{"compound": "orthorhombic CaMgCu10", "space_group": "No. 47", "method": "r2SCAN", "Drude plasma frequency [eV]": 5.89, "Fermi-surface rms average of vF [×10⁵ m/s]": 7.86, "λ × ρ0 [×10⁻¹⁶ Ω m²]": 11.6, "smallest principal plasma frequency [eV]": 5.18, "Drude plasma energy (maximum over directions) [eV]": 7.04, "product of resistivity and electron mean free path along the most favourable axis [×10⁻¹⁶ Ω m²]": 8.63}
{"compound": "hexagonal Ni2NbAl", "space_group": "No. 194", "method": "r2SCAN", "Drude plasma frequency [eV]": 2.18, "Fermi-surface rms average of vF [×10⁵ m/s]": 2.21, "λ × ρ0 [×10⁻¹⁶ Ω m²]": 26.7, "smallest principal plasma frequency [eV]": 1.93, "Drude plasma energy (maximum over directions) [eV]": 2.30, "product of resistivity and electron mean free path along the most favourable axis [×10⁻¹⁶ Ω m²]": 25.0}